First-principles data

Crystal	Case	Method	Shortest W-C distance (center to ligand) [Å]	Longest W-C distance (center to ligand) [Å]	Shortest W-H distance (center to ligand) [Å]	Longest W-H distance (center to ligand) [Å]	Smallest Cp-W-H angle [degrees]	Largest Cp-W-H angle [degrees]
gaseous WCpH2⁻	triplet, anion of: (cyclopentadienyl)dihydridotungsten	ωB97X-D3(BJ)	2.240	2.365	1.817	1.845	129	132